DFT results

Na2Ho2B2TeO10 (P21/c) by HSE06 (remark: 4f levels left out) → calculated lowest direct bandgap 5.08 eV, calculated E_gap with SO coupling 5.03 eV, calculated smallest same-k valence-to-conduction gap with SOC 5.08 eV
MgBrCl (P2₁/m) by HSE06 → calculated lowest direct bandgap 5.96 eV, calculated E_gap with SO coupling 5.82 eV, calculated smallest same-k valence-to-conduction gap with SOC 5.82 eV
LaAlS3 (Pna21) by HSE06 → calculated lowest direct bandgap 3.49 eV, calculated E_gap with SO coupling 3.42 eV
ScNbNi₂Sn₂ (Pmn2₁) by HSE06 → calculated lowest direct bandgap 0.61 eV, calculated E_gap with SO coupling 0.51 eV, calculated smallest same-k valence-to-conduction gap with SOC 0.61 eV
Sr₂GaTaO₆ (I4/m) by GW (G0W0@r2SCAN) → calculated lowest direct bandgap 6.32 eV, QP weight at the VBM 0.77, Z(CBM) 0.82, calculated E_gap with SO coupling 6.21 eV, calculated smallest same-k valence-to-conduction gap with SOC 6.21 eV
Mn(NH₂)₂F₂ (C2/m) by HSE06 → calculated lowest direct bandgap 3.16 eV
Rb2Y2PaSe6 (C2/m) by HSE06 → calculated lowest direct bandgap 2.13 eV
CsYMnTe₃ (Cmcm) by HSE06 → calculated lowest direct bandgap 2.31 eV, calculated E_gap with SO coupling 2.05 eV
PbFeP2O7 (P21/c) by HSE06 → calculated lowest direct bandgap 4.09 eV, calculated E_gap with SO coupling 3.74 eV
ThPtPb (F-43m) by HSE06 → calculated lowest direct bandgap 0.51 eV, calculated E_gap with SO coupling 0.34 eV, calculated smallest same-k valence-to-conduction gap with SOC 0.34 eV
Ti4V(PO4)6 (R-3) by HSE06 → calculated lowest direct bandgap 2.23 eV
LiPdPaS₃ (Cmcm) by HSE06 → calculated lowest direct bandgap 1.83 eV, calculated E_gap with SO coupling 1.45 eV, calculated smallest same-k valence-to-conduction gap with SOC 1.69 eV
Bi2TeSI2 (Pm) by HSE06 → calculated lowest direct bandgap 2.14 eV, calculated E_gap with SO coupling 0.87 eV, calculated smallest same-k valence-to-conduction gap with SOC 1.03 eV
CsAgMnCl₄ (P2₁/m) by HSE06 → calculated lowest direct bandgap 4.44 eV
Hf₂ON₂ (P1) by HSE06 → calculated lowest direct bandgap 3.24 eV, calculated E_gap with SO coupling 3.18 eV, calculated smallest same-k valence-to-conduction gap with SOC 3.24 eV
RbAg₂TiF₈ (P-1) by HSE06 → calculated lowest direct bandgap 1.15 eV
K2Tl3InCl6 (C2/m) by HSE06 → calculated lowest direct bandgap 3.06 eV, calculated E_gap with SO coupling 2.93 eV, calculated smallest same-k valence-to-conduction gap with SOC 2.93 eV
Fr₂RaNb₂O₇ (C2/m) by r2SCAN → calculated lowest direct bandgap 3.15 eV, calculated E_gap with SO coupling 2.75 eV, calculated smallest same-k valence-to-conduction gap with SOC 3.00 eV
In₂AlP₃ (I-4m2) by GW (G0W0@r2SCAN) → calculated lowest direct bandgap 2.20 eV, QP weight at the VBM 0.77, Z(CBM) 0.79, calculated E_gap with SO coupling 2.18 eV, calculated smallest same-k valence-to-conduction gap with SOC 2.18 eV
PdTi₂S₆ (P-1) by HSE06 → calculated lowest direct bandgap 1.27 eV, calculated E_gap with SO coupling 1.10 eV
C₈H₈Cu₃I₃N₆S (P-1) by HSE06 → calculated lowest direct bandgap 3.34 eV, calculated E_gap with SO coupling 3.18 eV, calculated smallest same-k valence-to-conduction gap with SOC 3.23 eV
MnBO₃ (C2/c) by GW (G0W0@r2SCAN) → calculated lowest direct bandgap 1.65 eV, calculated E_gap with SO coupling 1.57 eV, abs(E_VBM↑ − E_VBM↓) 1.99 eV, CBM splitting between the two spin channels 1.67 eV, QP weight at the VBM 0.69, Z(CBM) 0.66
ZnFeSnO₄ (P4₁22) by HSE06 → calculated lowest direct bandgap 1.13 eV, calculated E_gap with SO coupling 1.13 eV
Mg₉Fe₃Al₈Si₁₂O₄₈ (P1) by r2SCAN+U → calculated lowest direct bandgap 3.39 eV
KPd₂F₅ (Pnma) by HSE06 → calculated lowest direct bandgap 2.76 eV
Tl2ErBr5 (C2/c) by HSE06 (remark: 4f levels left out) → calculated lowest direct bandgap 4.13 eV, calculated E_gap with SO coupling 3.89 eV, calculated smallest same-k valence-to-conduction gap with SOC 3.92 eV
CaPtH3 (C2/c) by HSE06 → calculated lowest direct bandgap 2.15 eV, calculated E_gap with SO coupling 2.03 eV, calculated smallest same-k valence-to-conduction gap with SOC 2.03 eV
MgFeSnF₆ (C2) by HSE06 → calculated lowest direct bandgap 3.87 eV, calculated E_gap with SO coupling 3.71 eV
Na₃AlP₃O₉N (P2₁3) by HSE06 → calculated lowest direct bandgap 6.94 eV, calculated E_gap with SO coupling 6.92 eV
ScP₂O₇ (P2₁) by r2SCAN → calculated lowest direct bandgap 0.26 eV
TlCeS₂Cl (P2₁/m) by HSE06 → calculated lowest direct bandgap 1.97 eV, calculated E_gap with SO coupling 1.61 eV, calculated smallest same-k valence-to-conduction gap with SOC 1.82 eV
CaZnF₄ (I4₁/a) by GW (G0W0@r2SCAN) → calculated lowest direct bandgap 9.90 eV, QP weight at the VBM 0.81, Z(CBM) 0.88, calculated E_gap with SO coupling 9.90 eV, calculated smallest same-k valence-to-conduction gap with SOC 9.90 eV